* a-InGaZnO (In:Ga:Zn = 2:1:3), Zn atom (bonded to 4 O; 3.82 Å from the defect) at interstitial H (charge -1; as H on metal; nearest metals Ga at 1.6 Å, Zn at 1.9 Å, Zn at 3.1 Å, In at 3.2 Å and In at 3.3 Å): HSE06 on r2SCAN geometries (remark: such values missed their lab check; a learned potential made the glass; usually not the lowest form at this charge; includes a lasting rearrangement of the glass) C_Q(⁶⁷Zn) 31.2 MHz
* a-GaZnO (Ga:Zn = 2:1), Zn atom (bonded to 4 O; to 5 O without the defect; 2.52 Å from the defect) at an O vacancy (charge 0; the missing O was bonded to 2 Ga and 2 Zn; nearest metals Ga at 1.6 Å, Ga at 1.8 Å, Zn at 2.5 Å, Zn at 2.6 Å and Zn at 2.8 Å): DFT-r2SCAN (remark: such values missed their lab check; a learned potential made the glass; the sign means little, as η is near 1) C_Q(⁶⁷Zn) 26.9 MHz, EFG asymmetry parameter η 0.99
* a-InZnO (In:Zn = 1:3), Zn atom (with a share of the trapped electrons; neighbours O at 2.06 and 2.08 Å; H at 1.60 Å; nearest metal Zn at 2.61 Å; 1.48 Å from the defect) at an O vacancy with one H 2.5 Å away (charge -1; as H on metal; the missing O was bonded to 1 In and 3 Zn; the metals nearest to the vacant site are Zn at 1.5 Å, Zn at 1.7 Å, In at 2.1 Å, Zn at 2.1 Å and Zn at 3.1 Å): HSE06 on r2SCAN geometries (remark: such values missed their lab check; a learned potential made the glass; it may ionize in a larger cell; metals trap two of the electrons, and in HSE06 such forms are almost never as stable as charge +1; the sign means little, as η is near 1) C_Q(⁶⁷Zn) 19.1 MHz, EFG asymmetry parameter η 0.99
* a-GaZnO (Ga:Zn = 1:5), Zn atom (bonded to 4 O; 2.67 Å from the defect) at interstitial H (charge +1; as a hydroxyl; nearest metals Zn at 2.6 Å, Zn at 2.6 Å, Zn at 2.7 Å, Zn at 3.1 Å and Ga at 3.4 Å): LAK on r2SCAN geometries (remark: such values missed their lab check; a learned potential made the glass; includes a lasting rearrangement of the glass) C_Q(⁶⁷Zn) 24.9 MHz
* a-InZnO (In:Zn = 2:1), Zn atom (bonded to 5 O; 3.85 Å from the defect) at an O vacancy holding two H (charge 0; as two H on metals; the missing O was bonded to 4 In; nearest metals In at 1.9 Å, In at 2.1 Å, In at 2.4 Å, In at 2.6 Å and In at 3.4 Å): DFT-r2SCAN (remark: such values missed their lab check; a learned potential made the glass; the sign means little, as η is near 1) C_Q(⁶⁷Zn) 18.0 MHz, EFG asymmetry parameter η 1
* amorphous Ga-Zn oxide (Ga:Zn = 1:2), Zn atom (bonded to 5 O; 3.47 Å from the defect) at an O vacancy holding one H (charge -1; as H on metal; the missing O was bonded to 1 Ga and 2 Zn; nearest metals Zn at 1.3 Å, Zn at 2.0 Å, Ga at 2.7 Å, Ga at 3.2 Å and Ga at 3.4 Å): DFT-r2SCAN (remark: such values missed their lab check; a learned potential made the glass; metals trap two of the electrons, and in HSE06 such forms are almost never as stable as charge +1) C_Q(⁶⁷Zn) -24.0 MHz, EFG asymmetry parameter η 0.69
* a-InZnO (In:Zn = 1:2), Zn atom (with a share of the trapped electrons; neighbours O at 1.92, 1.98 and 2.10 Å; nearest metal Zn at 2.39 Å; 1.83 Å from the defect) at an O vacancy (charge 0; the missing O was bonded to 1 In and 3 Zn; nearest metals Zn at 1.7 Å, Zn at 1.8 Å, In at 2.2 Å, Zn at 2.7 Å and In at 3.0 Å): LAK on r2SCAN geometries (remark: such values missed their lab check; a learned potential made the glass; it may ionize in a larger cell; includes a lasting rearrangement of the glass) C_Q(⁶⁷Zn) 21.7 MHz, EFG asymmetry parameter η 0.60
* a-InGaZnO (In:Ga:Zn = 2:1:2), Zn atom (bonded to 4 O at 1.91 to 2.01 Å), defect-free, quenched sample 7: DFT-r2SCAN (remark: such values missed their lab check; a learned potential made the glass) C_Q(⁶⁷Zn) 12.0 MHz, EFG asymmetry parameter η 0.87
* amorphous In-Ga-Zn oxide (In:Ga:Zn = 1:3:6), Zn atom (bonded to 4 O; 3.90 Å from the defect) at interstitial H (charge +1; as a hydroxyl; nearest metals Zn at 2.4 Å, Zn at 2.4 Å, Zn at 2.5 Å, In at 2.8 Å and Ga at 2.8 Å): DFT-r2SCAN (remark: such values missed their lab check; a learned potential made the glass; includes a lasting rearrangement of the glass) C_Q(⁶⁷Zn) 22.8 MHz, EFG asymmetry parameter η 0.60
* a-GaZnO (Ga:Zn = 1:1), Zn atom (bonded to 4 O; 2.79 Å from the defect) at interstitial H (charge +1; as a hydroxyl; nearest metals Ga at 2.4 Å, Ga at 2.5 Å, Zn at 2.8 Å, Zn at 2.8 Å and Ga at 3.0 Å): DFT-r2SCAN (remark: such values missed their lab check; a learned potential made the glass) C_Q(⁶⁷Zn) 23.6 MHz, EFG asymmetry parameter η 0.39
* amorphous In-Ga-Zn oxide (In:Ga:Zn = 3:1:1), Zn atom (bonded to 4 O; 3.73 Å from the defect) at an O vacancy with one H 3.9 Å away (charge -1; as H on metal; the missing O was bonded to 2 In and 1 Zn; the metals nearest to the vacant site are Ga at 1.1 Å, Zn at 1.8 Å, Zn at 2.0 Å, In at 3.3 Å and Zn at 3.4 Å): HSE06 on r2SCAN geometries (remark: such values missed their lab check; a learned potential made the glass; it may ionize in a larger cell; metals trap two of the electrons, and in HSE06 such forms are almost never as stable as charge +1) C_Q(⁶⁷Zn) -18.2 MHz
* a-InZnO (In:Zn = 1:5), Zn atom (bonded to 4 O; 3.64 Å from the defect) at an O vacancy (charge 0; the missing O was bonded to 4 Zn; nearest metals Zn at 1.6 Å, Zn at 1.7 Å, Zn at 1.8 Å, Zn at 2.5 Å and In at 3.0 Å): LAK on r2SCAN geometries (remark: such values missed their lab check; a learned potential made the glass; it may ionize in a larger cell; the sign means little, as η is near 1) C_Q(⁶⁷Zn) -37.0 MHz
* a-InGaZnO (In:Ga:Zn = 1:1:4), Zn atom (bonded to 4 O at 1.92 to 2.05 Å), defect-free, quenched sample 6: DFT-r2SCAN (remark: such values missed their lab check; a learned potential made the glass) C_Q(⁶⁷Zn) 20.3 MHz, EFG asymmetry parameter η 0.62
* a-InGaZnO (In:Ga:Zn = 1:1:2), Zn atom (bonded to 4 O; 2.46 Å from the defect) at interstitial H (charge -1; as a hydroxyl; nearest metals Zn at 2.4 Å, Zn at 2.5 Å, Zn at 2.6 Å, Zn at 2.7 Å and In at 2.8 Å): HSE06 on r2SCAN geometries (remark: such values missed their lab check; a learned potential made the glass; it may ionize in a larger cell; metals trap two of the electrons, and in HSE06 such forms are almost never as stable as charge +1) C_Q(⁶⁷Zn) -26.6 MHz
* a-InGaZnO (In:Ga:Zn = 1:4:1), Zn atom (neighbours O at 1.92, 1.96 and 2.05 Å; H at 1.83 Å; nearest metal Ga at 2.61 Å; 1.83 Å from the defect) at an O vacancy holding one H (charge -1; as H on metal; the missing O was bonded to 1 In, 1 Ga and 2 Zn; nearest metals Zn at 1.9 Å, Zn at 2.0 Å, Ga at 2.2 Å, In at 2.2 Å and Ga at 3.4 Å): LAK on r2SCAN geometries (remark: such values missed their lab check; a learned potential made the glass; metals trap two of the electrons, and in HSE06 such forms are almost never as stable as charge +1; includes a lasting rearrangement of the glass) C_Q(⁶⁷Zn) -14.1 MHz, EFG asymmetry parameter η 0.84